DFT results

the gas-phase protolysis Ti(CH3)Cl3 + CH3OH → Ti(CH3O)(CH3)Cl2 + HCl by transition-state theory with Eckart tunneling on PW6B95-D3(BJ)//ωB97X-D3(BJ) (remark: the same calculation in ωB97M-V missed its lab check on rates) => log₁₀ of the rate coefficient in cm³ molecule⁻¹ s⁻¹ at 100 °C in the high-pressure limit -17.0, log₁₀ of the rate coefficient in cm³ molecule⁻¹ s⁻¹ at 200 °C in the high-pressure limit -16.4, log₁₀ of the rate coefficient in cm³ molecule⁻¹ s⁻¹ at 300 °C in the high-pressure limit -16.0, log₁₀ of the rate coefficient in cm³ molecule⁻¹ s⁻¹ at 400 °C in the high-pressure limit -15.6
exchange reaction WOF4(g) + Ga(CH3)3(g) → WO(CH3)F3(g) + Ga(CH3)2F(g) by transition-state theory with Eckart tunneling on ωB97M-V//ωB97X-D3(BJ) (remark: not checked against measurements; a lower saddle may exist) => log₁₀ of the rate coefficient in cm³ molecule⁻¹ s⁻¹ at 100 °C in the high-pressure limit -16.9, log₁₀ of the rate coefficient in cm³ molecule⁻¹ s⁻¹ at 200 °C in the high-pressure limit -16.5, log₁₀ of the rate coefficient in cm³ molecule⁻¹ s⁻¹ at 300 °C in the high-pressure limit -16.2, log₁₀ of the rate coefficient in cm³ molecule⁻¹ s⁻¹ at 400 °C in the high-pressure limit -15.9
gas-phase conversion of Sn(N(CH3)2)4 to Sn(N(CH3)2)3(SiH3) by SiH4 with elimination of HN(CH3)2 by transition-state theory with Eckart tunneling on ωB97M-V//ωB97X-D3(BJ) (remark: not checked against measurements) => log₁₀ of the rate coefficient in cm³ molecule⁻¹ s⁻¹ at 100 °C in the high-pressure limit -28.7, log₁₀ of the rate coefficient in cm³ molecule⁻¹ s⁻¹ at 200 °C in the high-pressure limit -25.2, log₁₀ of the rate coefficient in cm³ molecule⁻¹ s⁻¹ at 300 °C in the high-pressure limit -22.9, log₁₀ of the rate coefficient in cm³ molecule⁻¹ s⁻¹ at 400 °C in the high-pressure limit -21.2
the gas-phase ligand exchange Ir(acac)(cod) + BCl3 → Ir(cod)Cl + BCl2OC(CH3)(CHC(CH3)(O)), acac: acetylacetonate, cod: 1,5-cyclooctadiene by transition-state theory with Eckart tunneling on PBE0-D3(BJ)//ωB97X-D3(BJ) (remark: not checked against measurements; overstated, as the saddle lies below the reactants) => log₁₀ of the rate coefficient in cm³ molecule⁻¹ s⁻¹ at 100 °C in the high-pressure limit -15.8, log₁₀ of the rate coefficient in cm³ molecule⁻¹ s⁻¹ at 200 °C in the high-pressure limit -15.7, log₁₀ of the rate coefficient in cm³ molecule⁻¹ s⁻¹ at 300 °C in the high-pressure limit -15.6, log₁₀ of the rate coefficient in cm³ molecule⁻¹ s⁻¹ at 400 °C in the high-pressure limit -15.5
abstraction Al(C2H5)3(g) + O(g) → Al(C2H4)(C2H5)2(g) + OH(g) by transition-state theory with Eckart tunneling on PW6B95-D3(BJ)//ωB97X-D3(BJ) (remark: in ωB97M-V at 300 °C it's limited by collisions, so only an upper bound; overstated, as the saddle lies below the reactants; the pair may be trapped as a complex) => log₁₀ of the rate coefficient in cm³ molecule⁻¹ s⁻¹ at 100 °C in the high-pressure limit -9.2, log₁₀ of the rate coefficient in cm³ molecule⁻¹ s⁻¹ at 200 °C in the high-pressure limit -9.2, log₁₀ of the rate coefficient in cm³ molecule⁻¹ s⁻¹ at 300 °C in the high-pressure limit -9.1, log₁₀ of the rate coefficient in cm³ molecule⁻¹ s⁻¹ at 400 °C in the high-pressure limit -9.1
the gas-phase addition WOF4 + BCl3 → W(BCl2O)ClF4 by transition-state theory with Eckart tunneling on PBE0-D3(BJ)//ωB97X-D3(BJ) (remark: not checked against measurements; may be far slower at low pressure) => log₁₀ of the rate coefficient in cm³ molecule⁻¹ s⁻¹ at 100 °C in the high-pressure limit -22.1, log₁₀ of the rate coefficient in cm³ molecule⁻¹ s⁻¹ at 200 °C in the high-pressure limit -20.5, log₁₀ of the rate coefficient in cm³ molecule⁻¹ s⁻¹ at 300 °C in the high-pressure limit -19.4, log₁₀ of the rate coefficient in cm³ molecule⁻¹ s⁻¹ at 400 °C in the high-pressure limit -18.6
the gas-phase protolysis SnCl4 + (CH3)2NNH2 → Sn(CH3N(CH3)NH)Cl3 + HCl by transition-state theory with Eckart tunneling on PBE0-D3(BJ)//ωB97X-D3(BJ) (remark: the same calculation in ωB97M-V missed its lab check on rates) => log₁₀ of the rate coefficient in cm³ molecule⁻¹ s⁻¹ at 100 °C in the high-pressure limit -20.5, log₁₀ of the rate coefficient in cm³ molecule⁻¹ s⁻¹ at 200 °C in the high-pressure limit -19.3, log₁₀ of the rate coefficient in cm³ molecule⁻¹ s⁻¹ at 300 °C in the high-pressure limit -18.5, log₁₀ of the rate coefficient in cm³ molecule⁻¹ s⁻¹ at 400 °C in the high-pressure limit -17.9
exchange reaction Ti(CH3)Cl3(g) + Al(C2H5)3(g) → Ti(C2H5)Cl3(g) + Al(C2H5)2(CH3)(g) by transition-state theory with Eckart tunneling on ωB97M-V//ωB97X-D3(BJ) (remark: not checked against measurements) => log₁₀ of the rate coefficient in cm³ molecule⁻¹ s⁻¹ at 100 °C in the high-pressure limit -18.5, log₁₀ of the rate coefficient in cm³ molecule⁻¹ s⁻¹ at 200 °C in the high-pressure limit -18.0, log₁₀ of the rate coefficient in cm³ molecule⁻¹ s⁻¹ at 300 °C in the high-pressure limit -17.7, log₁₀ of the rate coefficient in cm³ molecule⁻¹ s⁻¹ at 400 °C in the high-pressure limit -17.4